Calculated properties

Crystal & Space group & System & Theory & Result \\
\hline
PtNa2 & P6_3/mmc & +0.5% (10-10) biaxial strain & PBE & volume 21.7 A^3/atom \\
Li3Te4TaO12 & P1 & -0.75% biaxial strain in the (001) plane & PBE & volume 14.5 A^3/atom \\
Al4P2AsSb & Pmm2 & pressurized to 1.5 GPa & PBEsol & calculated energy band gap 0.42 eV \\
TaNbW2 & F-43m & - & PET-OMAD-S (machine-learned potential) & GH 67.29 GPa; Young's modulus (Voigt–Reuss–Hill average) 183.6 GPa; c11 318.7 GPa; c12 179.3 GPa; c44 65.73 GPa; isotropic Poisson ratio (VRH) 0.364 \\
Al3Cu & Pm-3m & - & WC & calculated energy band gap 0.00 eV \\
GaPt2Co2Ge & P-6m2 & in the unit cell of Co2Pt2SiGe & PBEsol & magnetic moment per atom 0.27 μB per atom \\
Al4SbAs3 & P-43m & - & PBEsol & ρ_calc 3.859 g/cc; nearest-neighbor distance averaged over all atoms 2.499 Å; lattice constant a 5.805 Å; average of the 4 shortest interatomic distances from the Al site 2.515 Å \\
SnHfSr2O6 & C2/m & - & PBE & shortest Hf–neighbor distance in the first coordination shell 2.081 Å; d_max from Hf to its first coordination shell 2.085 Å \\
PbTi2SnO6 & Fm-3m & - & PBE & volume 12.4 A^3/atom \\
SbP & - & sheet, +3% biaxial strain in its plane & PBE & strain-induced change in total energy 12.47 meV atom⁻¹; mean normal membrane stress (tension positive) 1.297 N/m \\
NiCo2Cu & P-6m2 & - & PET-OMat-S (machine-learned potential) & volume 11.1 A^3/atom \\
HfZrO4 & Pc & +0.75% uniaxial strain along [001] & PBEsol & lattice constant a 5.106 Å; b 5.170 Å; cell length c 5.310 Å; ρ_calc 8.023 g/cc; nearest-neighbor distance averaged over all atoms 2.073 Å; shortest Hf–neighbor distance in the first coordination shell 2.035 Å \\